Simulation summary

* C3STi4 (No. 194): GFN1-xTB (tight binding) elastic stiffness c44 95.56 GPa, Poisson's ratio νH in the Hill approximation 0.287
* CuInPt2 (No. 123): PET-OMat-S (machine-learned potential) elastic stiffness c44 66.71 GPa, Poisson's ratio νH in the Hill approximation 0.336, polycrystalline longitudinal sound velocity 4.075 km/s, transverse sound velocity vt of the polycrystalline aggregate 2.027 km/s, Debye temperature derived from elastic moduli 269.7 K